At the ωB97M-V/SMD//B3LYP-D4 level, the aqueous cleavage of the Si-H bond of SiH-H on an edge of a ten-atom cage cut from silicon and capped with H, as on a (100) face (a cluster model of silicon) by water (3 further explicit waters, in pure water, direct path with no adduct) (remark: this method missed its lab check) shows an E_elec(RC) rel. to isolated reactants of -23.0 kJ/mol, an electronic energy of the transition state relative to the separated reactants (Si-O forms, Si-H breaks and 4 H transfers) of 94.1 kJ/mol and an electronic energy of the post-reactive complex measured from the reactants at infinite separation of -58.1 kJ/mol.
According to ωB97M-V/SMD//B3LYP-D4, the Si-O hydrolysis step in acidic wet etching of SiO2 (modeled by the Si(OSiH3)3-OH cluster) with aqueous H3O⁺ (3 added explicit waters, c(etchant) = 1 mol/L, along the associative path) (remark: this method missed its lab check; probably too high, as the hydronium must stay beside the bond) has an E_elec(RC) rel. to isolated reactants of -34.9 kJ/mol, an electronic energy of transition state 1 (silicon–oxygen bond formation) referenced to the infinitely separated reactants of 11.4 kJ/mol, an adduct-intermediate electronic energy measured from the reactants at infinite separation of 3.2 kJ/mol, an electronic energy of TS2 (Si-O bond cleavage) relative to the separated reactants of 10.7 kJ/mol and an electronic energy of the post-reactive complex measured from the reactants at infinite separation of -31.3 kJ/mol.